We ran DFT-r2SCAN on the Ru_Si substitutional defect at the (114) symmetric [1-10]-tilt grain boundary in C11b WSi2 (substituting on the most compressed Si site, one solute atom per 0.82 nm²) (remark: not checked against measurements) and found that its segregation energy from a substitutional site in bulk WSi2 (negative if bound) is -1.71 eV.
When Ti-for-W substitution at the CSL interface of tetragonal WSi2(110) and WC-type TaN(0001) (Ta-terminated) (one solute atom per 0.71 nm², matched at 4:9 surface cells, rotated by 0.2°, TaN strained by 3.1% and 2.3%) is calculated with DFT-PBEsol (remark: not checked against measurements; an idealized interface, with no sites tried inside the TaN), the segregation energy from a substitutional site in bulk WSi2 (negative if bound) (most stable site) is -0.10 eV.
We ran RPBE on Al substituting for W at the coincidence interface of tetragonal WSi2(110) with Ti-terminated TiN(111) (one solute atom per 0.71 nm², matched at 4:9 surface cells, rotated by 0.2°, TiN strained by 1.2% and 0.4%) (remark: not checked against measurements; an idealized interface, with no sites tried inside the TiN) and found that its segregation energy from a substitutional site in bulk WSi2 (negative if bound) (most stable site) is -2.04 eV.